First-principles data

| Compound | Method | Remark | Result |
|---|---|---|---|
| non-crystalline Si0.75Ta0.16Ti0.09O1.062N0.679 | HSE | a learned potential made the glass | calculated bandgap with tail states 3.313 eV |
| non-crystalline Si0.67Y0.33O1.138N0.465 | HSE | a learned potential made the glass | calculated bandgap with tail states 4.470 eV |
| non-crystalline Si0.6Al0.32Y0.08O1.543N0.171 | HSE | a learned potential made the glass | calculated bandgap with tail states 4.625 eV |
| non-crystalline Si0.65La0.35O1.614N0.14 | HSE | a learned potential made the glass | calculated bandgap with tail states 5.236 eV |
| non-crystalline Si0.59Ta0.28Al0.13O1.408N0.445 | r²SCAN | a learned potential made the glass | calculated bandgap with tail states 2.657 eV |
| amorphous Si37Al29Sr27Ti7 oxynitride with 34% N | HSE | a learned potential made the glass | calculated bandgap with tail states 3.715 eV |
| amorphous Si71La29 oxide | HSE | a learned potential made the glass | calculated bandgap with tail states 5.861 eV |
| non-crystalline La40O60 (at.%) | HSE | a learned potential made the glass | calculated band gap including tail states 4.76 eV |
| non-crystalline (SiO2)0.857(Sc2O3)0.143 | r²SCAN | a learned potential made the glass | calculated bandgap with tail states 4.346 eV |